DFT results

At the r²SCAN+rVV10 level, an F atom (bonded to 3 Co of the surface) of the adsorbed product of the step WF6 → WF5* + F* on uncovered (0001) face of cobalt (adsorption density 1.19 nm⁻²) (remark: the product may have lower forms) shows a shortest F–Co bond length to the surface of 2.01 angstrom, a maximum F–Co bond distance to the substrate of 2.03 angstrom and a z − z(top heavy atom of the adsorbate-free surface) of 1.4 angstrom.